First-principles data

## Zr2CoNi (P21/m)
PBEsol+DMFT results
max. long-lived d moment (PM state): 0.090 Bohr magnetons
largest instantaneous d-electron local moment: 1.425 Bohr magnetons
mass enhancement factor: 1.101

## Cr2 In1 Te4 (I4_1/amd, #141)
PBEsol+DMFT results
max. long-lived d moment (PM state): 3.570 Bohr magnetons
largest instantaneous d-electron local moment: 3.757 Bohr magnetons

## Ni1 Sn2 (I4/mcm, #140)
PBEsol+DMFT results
max. long-lived d moment (PM state): 0.039 Bohr magnetons
largest instantaneous d-electron local moment: 0.949 Bohr magnetons
mass enhancement factor: 1.152

## S4 Sn1 V1 (Imma, #74)
PBEsol+DMFT results
max. long-lived d moment (PM state): 0.908 Bohr magnetons
largest instantaneous d-electron local moment: 1.913 Bohr magnetons

## 1T-VSe2, S incorporated on the Se sublattice, 1 in 18
PBEsol+DMFT results
remark: doubtful: the cells may differ in a second way, such as a distortion that only some of them made, so their differences needn't come from the stated change
max. long-lived d moment (PM state): 0.733 Bohr magnetons
largest instantaneous d-electron local moment: 1.965 Bohr magnetons

## Cr1 N3 Nb1 W1 (Cm, #8), Al incorporated on the Cr sublattice, 1 in 4
PBEsol+DMFT results
max. long-lived d moment (PM state): 2.571 Bohr magnetons
largest instantaneous d-electron local moment: 2.916 Bohr magnetons

## CuCo3Al2 (P4/mmm)
PBEsol+DMFT results
max. long-lived d moment (PM state): 0.358 Bohr magnetons
largest instantaneous d-electron local moment: 1.414 Bohr magnetons
mass enhancement factor: 1.625

## Al1 Cu2 Ti1 (P6_3/mmc, #194), neutral Cu vacancy, 32-atom cell
PBEsol+DMFT results
max. long-lived d moment (PM state): 0.190 Bohr magnetons
largest instantaneous d-electron local moment: 1.677 Bohr magnetons

## VW (P4/nmm)
PBEsol+DMFT results
max. long-lived d moment (PM state): 0.182 Bohr magnetons
largest instantaneous d-electron local moment: 1.841 Bohr magnetons
mass enhancement factor: 1.173

## L12 NbRu3 (Pm-3m, #221)
PBEsol+DMFT results
max. long-lived d moment (PM state): 0.156 Bohr magnetons
largest instantaneous d-electron local moment: 1.703 Bohr magnetons

## Al1 Co1 Pd1 Sc1 (F-43m, #216)
PBEsol+DMFT results
max. long-lived d moment (PM state): 0.585 Bohr magnetons
largest instantaneous d-electron local moment: 1.495 Bohr magnetons

## HfZr2Au2NiAl3 (Amm2)
PBEsol+DMFT results
max. long-lived d moment (PM state): 0.027 Bohr magnetons
largest instantaneous d-electron local moment: 1.011 Bohr magnetons
mass enhancement factor: 1.016